Computed values

## monoclinic Cs2RbFe(CN)6(001) slab in P21/c, terminated by N (out of CsN), with Cs (out of CsN) and C beneath
r2SCAN results
γ_surf: 0.2 J m-2

## LiSbF4 in P213, (210) surface, ending in F over Sb
r2SCAN results
γ_surf: 0.4 J m-2

## orthorhombic PrPtAl(100) slab in Pnma, Pr-terminated, with Al beneath
r2SCAN results
γ_surf: 1.2 J m-2

## Y2Mn2Si2C in C2/m, (001) surface, ending in Si over Y
r2SCAN results
γ_surf: 1.3 J m-2

## tetragonal LaRh2Si2(001) slab in I4/mmm, terminated by half a layer of La, with Si beneath
r2SCAN results
γ_surf: 1.4 J m-2

## monoclinic Cd2Zn2Te3Se(101) slab in C2, Cd2Zn2Te3Se-terminated, with Cd2Zn2Te3Se beneath
r2SCAN+rVV10 results
γ_surf: 0.4 J m-2

## hexagonal Sc3AsTe3(30-31) slab in P63/m, terminated by half a layer of Te, with half a layer of Te and ScAs beneath
r2SCAN+rVV10 results
γ_surf: 0.7 J m-2

## Rb2WBr6 in C2/m, (110) surface, ending in RbBr3 over W
r2SCAN+U+rVV10 results
γ_surf: 0.2 J m-2